First-principles data

compound & space group & method & calculated smallest valence-to-conduction band separation at the same k-point [eV] & bandgap calculated with spin–orbit coupling (SOC) [eV] \\
\hline
ordered Hg0.8Cd0.2S & P3m1 & hybrid DFT (HSE06) & 0.66 & 0.63 \\